compound & system & theory & remark & result \\
\hline
W2N (fcc metal with ordered N in half of its octahedral holes)(001) / bcc Mo(110) junction & layers listed bottom to top, 3:8 commensurate supercell, up to 2% strain, close-packed directions misaligned by 8° between successive crystals & LAK + Landauer transport & the same calculation in r2SCAN missed its lab check on sharp joins of pure metals; an idealized interface; may not be converged; a lower structure may exist & specific resistance 3.33 fΩ m²; mean electron reflection probability (incident from the lower W2N) 68.9 %; mean electron reflection probability (incident from the upper Mo) 80.0 %; Landauer conductance per area 0.2234 ×10¹⁵ S/m² \\
asymmetric 54.0° grain boundary (-2 -11 8)/(-4 -1 2) (Σ63) in CsCl-type NiAl & - & r2SCAN + Landauer transport & this method missed its lab check on pure metals' clean boundaries; may depend on the cell's size; may not be converged & specific resistance 0.653 fΩ m²; mean electron reflection probability (incident from the (-2 -11 8) grain) 40.4 %; mean electron reflection probability (incident from the (-4 -1 2) grain) 39.8 %; Landauer conductance per area 0.6142 ×10¹⁵ S/m² \\
hcp Re (30-32)[1-210] symmetric tilt boundary & - & PBEsol + Landauer transport & the same calculation in r2SCAN missed its lab check & specific resistance 1.06 fΩ m²; mean electron reflection probability 56.1 %; Landauer conductance per area 0.5279 ×10¹⁵ S/m² \\
asymmetric 50.1° grain boundary (2 -3 0)/(-2 8 -7) (Σ39) in fcc Rh & - & r2SCAN + Landauer transport & this method missed its lab check; a form of nearly equal energy has another resistance & specific resistance 0.437 fΩ m²; mean electron reflection probability (incident from the (2 -3 0) grain) 50.8 %; mean electron reflection probability (incident from the (-2 8 -7) grain) 49.8 %; Landauer conductance per area 1.152 ×10¹⁵ S/m² \\
fcc Cu(111)/NaCl-type TiN(001) (4 atomic layers)/fcc Cu(111) stack & layers given from bottom to top, coincidence supercell of 5:3:5 surface cells, strain ≤ 2.3%, close-packed directions rotated by 14° then 14° from one crystal to the next, leads in twin orientation & PBEsol + Landauer transport & the same calculation in r2SCAN missed its lab check on sharp joins of pure metals; an idealized interface & specific resistance 2.24 fΩ m²; mean electron reflection probability 71.5 %; Landauer conductance per area 0.3186 ×10¹⁵ S/m² \\
(120) twin boundary of C54-structured TiSi2 & cell axes named in order of increasing length, a, b, c & PBEsol + Landauer transport & the same calculation in r2SCAN missed its lab check on pure metals' clean boundaries; a lower structure may exist & specific resistance 1.98 fΩ m²; mean electron reflection probability 55.7 %; Landauer conductance per area 0.2807 ×10¹⁵ S/m² \\
C11b MoSi2 grain boundary (asymmetric, 50°, planes (-3 0 1)/(-5 -1 8)) & - & PBEsol + Landauer transport & the same calculation in r2SCAN missed its lab check on pure metals' clean boundaries; sensitive to the cell, as the crystal has few channels; a form of nearly equal energy has another resistance & specific resistance 38.5 fΩ m²; mean electron reflection probability (incident from the (-3 0 1) grain) 82.6 %; mean electron reflection probability (incident from the (-5 -1 8) grain) 85.3 %; Landauer conductance per area 0.02182 ×10¹⁵ S/m² \\
hcp Ru(0001) / 7 atomic planes of N-terminated rock-salt TiN(111) / CsCl-type RuAl(110) junction & bottom/middle/top, surface cell ratio 12:10:6, ε_max = 3.8%, in-plane rotation of close-packed rows between adjacent crystals 27° (lower interface), 21° (upper interface) & r2SCAN + Landauer transport & this method missed its lab check on sharp joins of pure metals; an idealized interface; it has moments that may be an artifact & specific resistance 2.16 fΩ m²; mean electron reflection probability (incident from the lower Ru) 78.9 %; mean electron reflection probability (incident from the upper RuAl) 74.0 %; Landauer conductance per area 0.3531 ×10¹⁵ S/m² \\
Σ39 (752)[-111] symmetric tilt grain boundary in fcc Ir & - & r2SCAN + Landauer transport & this method missed its lab check; may not be converged & specific resistance 0.632 fΩ m²; mean electron reflection probability 56.0 %; Landauer conductance per area 0.8850 ×10¹⁵ S/m² \\
(10-14) twin boundary in WC-type WC & - & LAK + Landauer transport & the same calculation in r2SCAN missed its lab check on pure metals' clean boundaries; sensitive to the cell, as the crystal has few channels & specific resistance 11.2 fΩ m²; mean electron reflection probability 68.9 %; Landauer conductance per area 0.06149 ×10¹⁵ S/m² \\
the Pt-rich antiphase boundary on (1 1 1) with displacement vector 1/2[1 0 0] in fluorite PtAl2 & - & PBEsol with spin–orbit coupling + Landauer transport & the same calculation in r2SCAN missed its lab check on pure metals' clean boundaries & specific resistance 0.905 fΩ m²; mean electron reflection probability 44.7 %; Landauer conductance per area 0.4937 ×10¹⁵ S/m² \\
the (41-52) twin boundary in hcp Ru & - & r2SCAN + Landauer transport & this method missed its lab check & specific resistance 0.707 fΩ m²; mean electron reflection probability 51.6 %; Landauer conductance per area 0.7309 ×10¹⁵ S/m² \\
the C40 NbSi2(0001) / 7 atomic planes of Ta-terminated rock-salt TaN(111) / C40 NbSi2(0001) junction & listed from the bottom up, matched at 3:7:3 surface cells, strained by up to 0.6%, each crystal's close-packed rows turned from the last one's by 17° then 17° & LAK + Landauer transport & the same calculation in r2SCAN missed its lab check on sharp joins of pure metals; an idealized interface & specific resistance 4.60 fΩ m²; mean electron reflection probability 61.2 %; Landauer conductance per area 0.1331 ×10¹⁵ S/m² \\
asymmetric 22.6° grain boundary (13 -11 3)/(7 13 -9) (Σ13) in CsCl-type RuAl & - & PBEsol + Landauer transport & the same calculation in r2SCAN missed its lab check on pure metals' clean boundaries & specific resistance 1.17 fΩ m²; mean electron reflection probability (incident from the (13 -11 3) grain) 61.4 %; mean electron reflection probability (incident from the (7 13 -9) grain) 61.7 %; Landauer conductance per area 0.5275 ×10¹⁵ S/m² \\
bcc-Mo ATGB Σ3 (22-1)/(001) (tilt axis [1-10]) & - & PBEsol + Landauer transport & the same calculation in r2SCAN missed its lab check & specific resistance 0.933 fΩ m²; mean electron reflection probability (incident from the (22-1) grain) 53.3 %; mean electron reflection probability (incident from the (001) grain) 54.6 %; Landauer conductance per area 0.5784 ×10¹⁵ S/m² \\
interface between bcc Mo(110) and CsCl-structured OsAl(110) & layers bottom-up, 4:2 surface cells, max. strain 2.6%, close-packed directions parallel & PBEsol + Landauer transport & the same calculation in r2SCAN missed its lab check on sharp joins of pure metals; an idealized interface & specific resistance 2.65 fΩ m²; mean electron reflection probability (incident from the lower Mo) 76.9 %; mean electron reflection probability (incident from the upper OsAl) 77.4 %; Landauer conductance per area 0.2910 ×10¹⁵ S/m² \\
Σ3 (11-1)/(-1-15)[1-10] asymmetric tilt grain boundary in rock-salt TiN & - & LAK + Landauer transport & the same calculation in r2SCAN missed its lab check on pure metals' clean boundaries; a lower structure may exist & specific resistance 1.83 fΩ m²; mean electron reflection probability (incident from the (11-1) grain) 71.3 %; mean electron reflection probability (incident from the (-1-15) grain) 67.9 %; Landauer conductance per area 0.3805 ×10¹⁵ S/m² \\
fcc-Cu(111)/bcc-Ta(110) (7 ML)/fcc-Cu(111) junction & bottom/middle/top, surface cell ratio 14:10:14, ε_max = 2.1%, in-plane rotation of close-packed rows between adjacent crystals 9° (lower interface), 9° (upper interface), leads co-oriented & LAK + Landauer transport & the same calculation in r2SCAN missed its lab check on sharp joins of pure metals; an idealized interface & specific resistance 1.70 fΩ m²; mean electron reflection probability 65.6 %; Landauer conductance per area 0.3846 ×10¹⁵ S/m² \\
the Σ21 (4-21)[11-2] symmetric tilt grain boundary in fcc Al & - & LAK + Landauer transport & the same calculation in r2SCAN missed its lab check & specific resistance 0.325 fΩ m²; mean electron reflection probability 31.1 %; Landauer conductance per area 0.9587 ×10¹⁵ S/m² \\
C11b MoSi2(110) / 4 atomic planes of bcc Ta(110) / C11b MoSi2(110) junction & bottom/middle/top, surface cell ratio 3:7:3, ε_max = 2.1%, in-plane rotation of close-packed rows between adjacent crystals 6° (lower interface), 6° (upper interface) & r2SCAN + Landauer transport & this method missed its lab check on sharp joins of pure metals; an idealized interface; sensitive to the cell, as the crystal has few channels & specific resistance 10.3 fΩ m²; mean electron reflection probability 55.1 %; Landauer conductance per area 0.05328 ×10¹⁵ S/m² \\
bcc W(110) / Mo-terminated A15 Mo3Al(001) junction & layers bottom-up, 14:4 surface cells, max. strain 2.6%, close-packed directions parallel & PBEsol + Landauer transport & the same calculation in r2SCAN missed its lab check on sharp joins of pure metals; an idealized interface; may not be converged & specific resistance 2.32 fΩ m²; mean electron reflection probability (incident from the lower W) 70.3 %; mean electron reflection probability (incident from the upper Mo3Al) 53.1 %; Landauer conductance per area 0.2662 ×10¹⁵ S/m² \\
bcc Mo(110) / AlNi-terminated Cmmm Ni5Al3(001) junction & layers bottom-up, 14:4 surface cells, max. strain 2.4%, close-packed directions parallel & LAK + Landauer transport & the same calculation in r2SCAN missed its lab check on sharp joins of pure metals; an idealized interface & specific resistance 2.29 fΩ m²; mean electron reflection probability (incident from the lower Mo) 74.8 %; mean electron reflection probability (incident from the upper Ni5Al3) 53.8 %; Landauer conductance per area 0.2806 ×10¹⁵ S/m² \\
CsCl-type RuAl(110) / about 10 Å of melt-quenched W2C / CsCl-type RuAl(110) junction & most stable of 3 small samples, stacking sequence given bottom to top, close-packed rows aligned & LAK + Landauer transport & the same calculation in r2SCAN missed its lab check on sharp joins of pure metals; a learned potential made the glass & specific resistance 3.89 fΩ m²; mean electron reflection probability 84.1 %; Landauer conductance per area 0.2159 ×10¹⁵ S/m² \\
asymmetric 35.4° grain boundary (1 -4 1)/(-11 -4 5) (Σ27) in fcc Ag & - & PBEsol + Landauer transport & the same calculation in r2SCAN missed its lab check & specific resistance 0.176 fΩ m²; mean electron reflection probability 13.3 %; Landauer conductance per area 0.7557 ×10¹⁵ S/m² \\